Computed values

crystal & symmetry & system & functional & remark & electron affinity [eV] & experimental value \\
\hline
2H-SnS$_{2}$ & P$\bar{3}$m1 & sheet, thickness of 3 layers & PBE+D3 & - & 5.2 & SnS2 (P-3m1): electron affinity 4.16 eV (single crystal, 300 K, slight surface contamination, possible band bending, XPS and IPES) \\
ordered Sn$_{0.5}$Ge$_{0.5}$Sb$_{2}$Se$_{4}$ & - & sheet & DFT-PBE & - & 4.8 & - \\
1T-SnSe$_{2}$ & P$\bar{3}$m1 & sheet, thickness of 3 layers & HSE06@PBE & - & 5.1 & SnSe2 (P-3m1): electron affinity 5.18 eV (n-type) \\
BiSbTe$_{2}$Se & - & sheet & DFT (LDA) & doubtful & 4.7 & - \\
BiSbTe3 & - & sheet, under +0.8% of biaxial strain in its plane & hybrid DFT (HSE06) & doubtful & 4.4 & - \\
Bi$_{3}$SbS$_{3}$Te$_{3}$ & - & neutral vacancy on the S sublattice (next to 4 Bi and 2 Sb) in a sheet, 20-site supercell & HSE06@PBE & doubtful & 4.3 & - \\
ordered Ga$_{0.5}$Al$_{0.5}$BN$_{2}$ & P3m1 & (11$\bar{2}$0) surface plane, slab thickness = 7.2 Å & DFT-PBE & - & 2.9 & - \\
B1 MgS & - & (001) surface plane, slab thickness = 15.5 Å & DFT-PBEsol & - & 2.7 & - \\
ordered GaSe$_{0.5}$S$_{0.5}$ & P3m1 & sheet, thickness of 4 layers & DFT (LDA) & doubtful & 4.8 & - \\
ordered W$_{0.5}$Mo$_{0.5}$Te$_{2}$ & - & sheet & DFT (r2SCAN) & - & 3.8 & - \\
GaBP$_{2}$ & P3m1 & (11$\bar{2}$0) surface plane, slab thickness = 7.0 Å & DFT-PBEsol & - & 4.3 & - \\
rock-salt YN & Fm-3m & (001) surface, 9.7 Å film & DFT (r2SCAN) & - & 2.6 & - \\
Be$_{3}$ZnS$_{2}$Te$_{2}$ & R3m & (11$\bar{2}$0) surface plane, slab thickness = 9.6 Å & hybrid DFT (HSE06) & - & 3.3 & - \\
HfSiO$_{4}$ & P$\bar{4}$2$_{1}$m & (100) surface plane, slab thickness = 4.5 Å & DFT (r2SCAN) & - & 2.9 & - \\
ordered In$_{0.5}$Ga$_{0.5}$Se & R3m & sheet, thickness of 2 layers & PBE+D3(BJ) & doubtful & 4.3 & - \\
BaSrF4 & R-3m & (11-20) surface, 4.3 Å film & HSE06@PBE & - & 1.0 & - \\
Ge$_{2}$SiC$_{3}$ & Cm & (010) surface plane, slab thickness = 9.6 Å & DFT (LDA) & - & 4.6 & - \\
Sr$_{2}$InPO$_{6}$ & Fm$\bar{3}$m & (110) surface plane, slab thickness = 10.9 Å & PBEsol+D3(BJ) & - & 5.0 & - \\
Ga6SeS5 & Cm & sheet, 2 layers & PBE+D3(BJ) & doubtful & 4.1 & - \\
MgZn$_{2}$S$_{2}$Se & P3m1 & (11$\bar{2}$0) surface plane, slab thickness = 5.9 Å & HSE06@PBE & - & 3.3 & - \\
GdCl$_{3}$ & P6$_{3}$/m & (0001) surface plane, slab thickness = 8.1 Å & DFT (r2SCAN) & - & 4.4 & - \\
CoNbO$_{4}$ & C2/m & (110) surface plane, slab thickness = 10.8 Å & DFT-PBEsol & - & 5.5 & - \\
InTe & P6$_{3}$/mmc & sheet, thickness of 3 layers & r²SCAN+D3(BJ) & - & 4.2 & - \\
GeBiSbTe4 & No. 160 & 2D form, number of layers: 1 & rev-vdW-DF2 & doubtful & 4.5 & - \\